1. LaPS4 (Pnnm): HSE06, on the structure from r²SCAN+rVV10, of the electrons alone, at long wavelengths index of refraction calculated with HSE06 2.243, Δn (HSE06) 0.192